Calculated properties

crystal  case  theory  remark  result
a-Ga-Zn-O (cation ratio Ga:Zn = 1:1)  Zn atom (bonded to 4 O; 3.50 Å from the defect) at an O vacancy holding one H (charge +1; as H on metal; the missing O was bonded to 2 Ga and 1 Zn; nearest metals Zn at 1.9 Å, Ga at 2.1 Å, Ga at 2.2 Å, Ga at 3.2 Å and Zn at 3.2 Å)  LAK on r2SCAN geometries  such values missed their lab check; a learned potential made the glass  ⁶⁷Zn quadrupolar coupling constant C_Q -27.1 MHz
amorphous In-Ga-Zn oxide (In:Ga:Zn = 3:2:1)  O atom (bonded to 1 In, 2 Ga and 1 Zn; 3.17 Å from the defect) at an O vacancy holding one H (charge +1; as H on metal; the missing O was bonded to 2 In and 2 Ga; nearest metals In at 2.0 Å, Ga at 2.3 Å, In at 2.3 Å, Ga at 2.4 Å and In at 2.9 Å)  LAK on r2SCAN geometries  such values missed their lab check; a learned potential made the glass  C_Q(¹⁷O) 3.29 MHz
amorphous In-Ga-Zn-O (In:Ga:Zn = 1:1:2)  O atom (neighbours Ga at 1.86 Å (which has 4 O), Zn at 1.93 Å (4 O), Zn at 1.98 Å (4 O), Zn at 2.27 Å (4 O); 2.73 Å from the defect) at an O vacancy (charge 0; the missing O was bonded to 1 Ga and 2 Zn; nearest metals Ga at 1.5 Å, Zn at 1.6 Å, Zn at 1.7 Å, Zn at 3.2 Å and Ga at 3.3 Å)  LAK with a full core hole on r2SCAN geometries  such values missed their lab check; a learned potential made the glass  O K-edge absorption onset shift relative to the same atom without the defect 0.11 eV; shift in the center of gravity of the O K-edge absorption relative to the same atom without the defect -0.08 eV
an isolated pair of neutral Li and Ba atoms  lowest electronic state found, head-on collision, by centre-of-mass energy  scalar-relativistic ωB97M-V  not checked against measurements  turning-point distance for a collision energy of 1000 eV 0.3454 Å; turning-point distance for a collision energy of 3000 eV 0.2105 Å
alpha-quartz silicon(IV) oxide  V_Si, net spin 0 μB at charge -2 and 1 μB at charge -3  hybrid DFT (HSE06)  a lower electronic state was found; an unsure charge correction; such values missed their lab check  reorganization energy in charge state -2, from the optimized geometry of charge state -3 3.18 eV
an antiparallel bilayer of GaSe sliding from AbbA BaaB to AbbA CbbC stacking  sites lettered from the bottom, anions in capitals  DFT (LDA)  not checked against measurements; the LDA lacks long-range dispersion  interlayer binding energy (in AbbA BaaB stacking) 8.82 meV/Å²
second transition structure along the aqueous pathway for H3PO4-facilitated Si–Ge scission by water in SiGe modeled as a SiH2(GeH3)-GeH3 cluster  3 further explicit waters, etchant at 1 mol/L, direct path with no adduct; at this point: 3 H transfers  ωB97M-V/SMD//B3LYP-D4  -  Si-Ge Wiberg bond order (bond to the leaving group) 0.06; IAO partial charge of the central Si 0.79 e; IAO charge on the leaving Ge -0.29 e
the gas-phase dissociative ionization e⁻ + WCl5(AsH3) → WCl5⁺ + AsH3 + 2 e⁻  -  ωB97M-V//ωB97X-D3(BJ)  not checked against measurements  thermodynamic energy threshold E_thr at 0 K 9.30 eV
near-interface N dangling-bond defect (N bonded to two Si) with additional H in Si2N2O/Si(001)  0.4 Å into the amorphous Si2N2O from interface 1  TASK  one site in one model; shallow levels aren't counted; a lower structure may be missing  charge state of lowest formation energy over the whole Si band gap 0.00 e
Ta(NMe2)5 adsorbed on bare W(110)  coverage 0.88 per nm², reacted: split into TaC8H24N4 (on W) and C2H6N (on W), 1 Ta-N bond opened  rev-vdW-DF2  the same calculation in r2SCAN+rVV10 missed its lab check; other products may be lower  reaction energy for chemisorption from the gas, with reaction at the surface (negative = exothermic) -3.04 eV
formation of the FeF(CO)⁺/F⁻ ion pair in electron collisions with free FeF2(CO) molecules  -  ωB97M-V//ωB97X-D3(BJ)  not checked against measurements  thermodynamic energy threshold E_thr at 0 K 9.49 eV
B at the (10-12)[1-210] symmetric tilt grain boundary in hcp Ru  most stable interstitial site, one solute atom per 0.69 nm²  DFT (r2SCAN)  this method missed its lab check  solute trapping energy relative to an interstitial site in bulk Ru, negative if trapped -0.96 eV